At the r2SCAN level, cubic BaAs2O6 (#227) shows a magnetization M of 0.00 μB/atom.
According to r²SCAN+rVV10, tetragonal YAl3S6 (#130) has a theoretical density of 2.69 g/cm3, a ΔE vs. competing phases of 64 meV per atom and a cohesive energy per atom of 4.90 eV/atom.